Q: What does HSE06 + one-dimensional multiphonon theory give for vanadium at the germanium position in rutile germanium oxide (net spin 0 μB at charge +1 and 1 μB at charge 0) (remark: other routes probably dominate; such values missed their lab check badly, and real capture can be far faster)?
A: The hole capture cross section by direct multiphonon emission at 150 K for the defect in charge state 0 is 5.2e-20 cm², the hole capture cross section by direct multiphonon emission at 450 K for the defect in charge state 0 is 2.5e-20 cm², the hole trapping coefficient at 300 K via direct multiphonon emission, trap charge state 0 prior to capture is 3.5e-13 cm³/s and the local Arrhenius activation energy of the cross-section for capturing a hole at charge 0, near 300 K is -0.02 eV.